DFT results

Formula & Space group & System & Method & Remark & Result \\
\hline
GeSiO4 & C2221 & (110) surface, 5.0 Å film & PW91 & doubtful: it includes the strain energy of another functional's geometry & surface formation energy 0.6 J/m^2 \\
L10 CuNi & - & - & DFT (LDA) & - & lattice parameter a 2.436 angstrom; cell length c 3.504 angstrom \\
Zn$_2$CdO$_3$ & Cm & Mn$_{Zn}$ center (site 4 of 4), dopant: Mn, 12.5% & DFT-r2SCAN & - & calculated max. energy gap near E$_F$ 0.257 eV; calculated energy gap between occupied and unoccupied states 0.000 eV \\
B20 CoSi & P213 & Zn substituting for Co, 1 in 16 & DFT-PBE & - & lattice parameter a 4.457 angstrom; average bond length at the dopant site (13 nearest neighbors) 2.591 angstrom; volumetric strain based on volume per atom 1.769 % \\
AlCu$_2$Ti$_3$(010) surface & Pmmn & 16.7 Å slab & DFT-PBE & - & N(E) within ~0.2 eV of E$_F$ 0.782 states/eV per atom \\
Hg$_3$SeTe$_2$ & I$\bar{4}$m2 & - & DFT-r2SCAN & - & calculated energy gap between occupied and unoccupied states 0.000 eV \\
AlSc$_3$(0001) surface & P6$_3$/mmc & 9.9 Å slab & DFT-PBEsol & - & surface formation energy 1.4 J/m^2 \\
WMoS$_3$Se & P3m1 & As$_{Se}$ center (next to 3 Mo), substituted fraction x = 1/6 & PBE+D3(BJ) & - & lattice parameter a 3.183 angstrom; cell length c 24.32 angstrom; average bond length at the dopant site (3 nearest neighbors) 2.543 angstrom; volumetric strain based on volume per atom -0.598 % \\
iron(III) oxychloride (FeOCl) & Pmmn & 2D sheet, 1 ML & DFT (LDA) & not the ground state & total magnetic moment per atom 1.2 Bohr magnetons per atom \\
Al$_4$CoRu(11$\bar{2}$0) surface & R$\bar{3}$m & 8.1 Å slab & DFT-PBE & - & N(E) within ~0.2 eV of E$_F$ 0.609 states/eV per atom \\
Bi$_2$Sb$_2$Se$_3$Te$_3$ & Pm & - & PET-OMat-S+D3(BJ) (machine-learned potential) & - & formation energy per atom -0.2 eV per atom \\
titanium diantimonide (TiSb$_2$) & I4/mcm & (101)-oriented surface, 8.8 Å slab & DFT-r2SCAN & - & N(E) within ~0.2 eV of E$_F$ 0.613 states/eV per atom \\